Simulation summary

ZrCo4Al (F-43m), (100) surface by r2SCAN => surface energy σ 2.3 J m-2
Co4GaGe3 (10-11) surface (R3) by RPBE => surface energy σ 1.2 J m-2
BaAg5 (P6/mmm), (11-20) surface by r2SCAN => surface energy σ 0.8 J m-2
Co5Al3 (001) surface (Cmmm) by PBEsol => surface energy σ 2.4 J m-2
CaNi2Si2 (102) surface (I4/mmm), no spin by r2SCAN => surface energy σ 1.4 J m-2
Zr2Be17 (01-15) surface (R-3m) by r²SCAN+rVV10 => surface energy σ 3.0 J m-2
Hf5TaGe4 (110) surface (P4/m) by r2SCAN => surface energy σ 2.0 J m-2
Ag2BeSnTe4 (001) surface (I-42m) by r²SCAN+rVV10 => surface energy σ 0.4 J m-2
Cu2InO4 (I41/a), (101) surface by r2SCAN => surface energy σ 1.4 J m-2
La2Cu5Ga3 (021) surface (Ibam) by r2SCAN => surface energy σ 1.2 J m-2
Pr3Si2S8Cl (C2/c), (20-1) surface by r2SCAN => surface energy σ 0.4 J m-2
GeSeS (112) surface (I212121) by r2SCAN => surface energy σ 0.4 J m-2
NdMn2Si2 (105) surface (I4/mmm) by r2SCAN => surface energy σ 1.5 J m-2
Ta6Ga5 (11-22) surface (P63/mmc) by r2SCAN => surface energy σ 2.3 J m-2
Ca7ZnSc16Se32 (001) surface (C2/m) by r2SCAN (remark: may be polar) => surface energy σ 0.5 J m-2
SrAg2SiS4 (I222), (010) surface by r²SCAN+rVV10 => surface energy σ 0.5 J m-2
MoCr2C (Cmcm), (011) surface, no spin by r2SCAN => surface energy σ 3.1 J m-2
Hf3Cd3O (331) surface (Fd-3m) by r²SCAN+rVV10 => surface energy σ 1.6 J m-2
SrCu4As2 (10-17) surface (R-3m) by PBEsol => surface energy σ 0.9 J m-2
AgCuHgGeTe4 (101) surface (I-4) by r²SCAN+rVV10 => surface energy σ 0.4 J m-2
Ag2HgSiTeSe3 (100) surface (P1) by r²SCAN+rVV10 => surface energy σ 0.3 J m-2
Zn16Si16Sb31O (C2), (110) surface by r2SCAN => surface energy σ 0.6 J m-2
Pd5B2 (C2/c), (311) surface by r2SCAN => surface energy σ 1.6 J m-2
BaY2NiO5 (110) surface (Immm) by r2SCAN => surface energy σ 1.0 J m-2
ordered SbTe0.5S2.5 (121) surface (Pmmn) by r²SCAN+rVV10 (remark: perhaps lowered by a distortion) => surface energy σ 0.2 J m-2
perovskite GdTiO3 (010) surface by r2SCAN => surface energy σ 1.6 J m-2
magnesium tin nitride (MgSnN2) (Pna21), (001) surface by r2SCAN (remark: may be polar) => surface energy σ 2.2 J m-2
HgPb26 (111) surface (Fm-3m) by r2SCAN => surface energy σ 0.3 J m-2
Ba2AgGa7 (P-4m2), (103) surface by r2SCAN => surface energy σ 0.8 J m-2
Zr4CuAl (110) surface (I422) by r2SCAN => surface energy σ 1.9 J m-2
chalcopyrite zinc tin arsenide (213) surface (I-42d) by r²SCAN+rVV10 => surface energy σ 0.9 J m-2
CaNi2SiP (201) surface (P4/nmm), no spin by r2SCAN => surface energy σ 1.4 J m-2